DFT results

crystal; symmetry; functional; result
Pb2CO3F2; Pbcn, No. 60; DFT-r2SCAN; "number of electrons in occupied 2p states per O atom 4.7; occupied O 2p band centre relative to the VBM -3.25 eV; number of electrons in occupied 2p states per F atom 5.6; occupied F 2p band centre relative to the VBM -3.47 eV"
hafnium cobalt carbide (Hf4CoC2); Cmcm, No. 63; DFT-r2SCAN; "number of electrons in occupied 5d states per Hf atom 2.9; mean energy of the filled hafnium 5d states measured from the Fermi level -2.45 eV; number of electrons in occupied 3d states per Co atom 7.8; mean energy of the filled cobalt 3d states measured from the Fermi level -1.89 eV; number of electrons in occupied 2p states per C atom 3.4; mean energy of the filled carbon 2p states measured from the Fermi level -3.05 eV"
intermetallic Sr2Pd2Al; C2/c, No. 15; DFT-r2SCAN; "number of electrons in occupied 4d states per Pd atom 9.5; mean energy of the filled palladium 4d states measured from the Fermi level -3.15 eV; number of electrons in occupied 3p states per Al atom 2.6; mean energy of the filled aluminum 3p states measured from the Fermi level -2.17 eV"
KGeH2; P1, No. 1; DFT-r2SCAN; "number of electrons in occupied 3p states per K atom 6.0; occupied K 3p band centre relative to the VBM -14.21 eV; number of electrons in occupied 4s states per Ge atom 1.5; occupied Ge 4s band centre relative to the VBM -7.30 eV; number of electrons in occupied 4p states per Ge atom 2.9; occupied Ge 4p band centre relative to the VBM -2.06 eV"